rhombohedral Ir₃PdYb₂ (R-3m, No. 166); optB88-vdW (remark: doubtful: it includes the strain energy of another functional's geometry); mixing energy relative to YbIr₂ and YbPd₂ in the Fd-3m structure 21.06 meV/atom